{"compound": "O-site Cl dopant in a-InGaZnO₄", "system": "on the oxygen site formerly bound to zinc at 1.97 Å, gallium at 2.01 Å and indium at 2.11 and 2.54 Å", "method": "HISS", "remark": "a learned potential made the glass; not checked against measurements; one site in one model; includes a lasting rearrangement of the glass", "(1−/1+) transition level below the conduction band [eV]": -0.53}
{"compound": "amorphous InGaZnO_x (In/Ga/Zn molar ratio 4/2/3)", "system": "O atom (bonded to 1 In and 3 Zn; 2.77 Å from the defect) at an O vacancy (charge +2; the missing O was bonded to 2 In, 1 Ga and 1 Zn; nearest metals Ga at 2.0 Å, In at 2.1 Å, In at 2.5 Å, Zn at 2.6 Å and Zn at 3.2 Å)", "method": "HSE06 on r2SCAN geometries", "remark": "such values missed their lab check; a learned potential made the glass", "¹⁷O C_Q [MHz]": -2.90}